Q: What does PBEsol ΔSCF on r2SCAN+rVV10 geometries give for an O atom (bonded to H and C, and to Hf of the surface; donating an H bond to O) of intact adsorbed iPrOH on hydroxyl-covered monoclinic HfO₂(001) with a bridging OH density of 7.6 × 10¹⁴ cm⁻² (areal coverage of 0.95 per square nanometer) (remark: its lab check passed, but had no case like this)?
A: The O 1s core-level binding energy (CLBE, from the surface's pre-adsorption vacuum level, aligned to one measured peak) is 538.33 eV and the O 1s BE shift from the substrate signal is 2.93 eV.

Q: What does PBEsol ΔSCF on r2SCAN+rVV10 geometries give for a surface O atom (bonded to Si, and to Ni of the adsorbate; 0.2 Å below the adsorbate-free surface's top heavy atom) beside the adsorbed product of the step O-Ni(acac)* + N2H4 → O-Ni(NHNH2)* + Hacac (earlier: Ni(acac)2 binds at O-H and loses acac as Hacac) on α-cristobalite SiO₂(101) surface with 4.9 single silanol groups per nm² (areal coverage of 0.61 per square nanometer) (remark: its lab check passed, but had no case like this; the product may have lower forms)?
A: The O 1s core-level binding energy (CLBE, from the surface's pre-adsorption vacuum level, aligned to one measured peak) is 535.84 eV and the O 1s BE shift from the substrate signal is -2.10 eV.

Task: estimate the r2SCAN ΔSCF on r2SCAN+rVV10 geometries result for a surface O atom (bonded to 2 H and Al; accepting an H bond from O, donating an H bond to S; 0.1 Å above the adsorbate-free surface's top heavy atom) beside reacted EtSH (split into C2H5S (on Al) and H (on O)) on hydroxylated α-Al₂O₃(11̄02) surface with 4.1 terminal and 4.1 bridging OH groups per nm² (areal coverage of 0.82 per square nanometer) (remark: its lab check passed, but had no case like this; other products may be lower).
Answer: O 1s core-level binding energy (CLBE, from the surface's pre-adsorption vacuum level, aligned to one measured peak) 538.68 eV, O 1s BE shift from the substrate signal 2.86 eV, initial-state part of BE(O 1s) − BE(substrate O 1s) 2.09 eV and final-state (screening) contribution to the O 1s binding energy shift from the substrate line 0.77 eV

Q: What does HSE06 ΔSCF on r2SCAN+rVV10 geometries give for a surface O atom (bonded to 2 Ti, and to Zr of the adsorbate; 1.3 Å below the adsorbate-free surface's top heavy atom; one of 2 alike) beside the adsorbed product of the step O-H* + Zr(NMe2)4 → O-Zr(NMe2)3* + HNMe2 on hydroxylated anatase TiO2(001), with 4.7 terminal OH per nm² (coverage 0.78 per nm²) (remark: its lab check passed, but had no case like this; the real surface's full reconstruction is left out; the product may have lower forms)?
A: The O 1s core-level binding energy (CLBE, from the surface's pre-adsorption vacuum level, aligned to one measured peak) is 535.53 eV and the O 1s BE shift from the substrate signal is -0.22 eV.